Computed values

At the DD-r2SCAN level, a defect pair of a gallium-on-silicon substitution and a silicon vacancy defect in zinc-blende Si0.5Ge0.5 (an ordered alloy, net spin 1 μB at charge 0 and 0 μB at charge -1) (remark: the same atoms are lower as another defect; the spin is unsure; may be a broken-symmetry spin state; such values missed their lab check) shows a full width at half maximum of the emission band at 0 K for electron capture at charge 0 of 0.09 eV and a PL FWHM (0 K, hole capture, initial charge -1) of 0.03 eV.
According to LAK on r2SCAN geometries, an In atom (neighbours O at 2.10, 2.11, 2.14 and 2.14 Å; nearest metal In at 2.93 Å; 1.91 Å from the defect) at an O vacancy (charge +1; the missing O was bonded to 2 In and 1 Zn; nearest metals In at 1.9 Å, In at 1.9 Å, Zn at 2.9 Å, Zn at 3.4 Å and Ga at 3.6 Å) in am-InGaZnO4 (remark: not checked against measurements; a learned potential made the glass; the isotropic part lacks core polarization; this form is never the stable one in HSE06) has an isotropic part of the ¹¹⁵In hyperfine tensor of 1082 MHz, a smallest-magnitude principal value of the ¹¹⁵In hyperfine tensor of 991 MHz, an A_mid(¹¹⁵In) (hyperfine principal value of intermediate magnitude) of 994 MHz and a principal value of A(¹¹⁵In) with the largest magnitude of 1263 MHz.
According to r2SCAN+rVV10//rev-vdW-DF2, the reaction C2H6* → C2H5* + H* on Si-terminated tetragonal MoSi2(112) (remark: not checked against measurements) has a surface reaction energy ΔE, each adsorbate in its own cell of -0.94 eV.
According to DFT (r2SCAN), an interstitial O2 molecule in amorphous In-Ga-Zn oxide (In:Ga:Zn = 2:1:2) (charge 0, as a triplet O2 molecule, with O bonded to Zn at 2.36 Å, and O bonded to no metal) (remark: a learned potential made the glass) has a length of the O-O bond of 1.213 Å, a highest harmonic wavenumber of the defect with the host atoms frozen of 1500 cm^-1 and a mean Bader charge on those oxygen atoms of -0.08 e.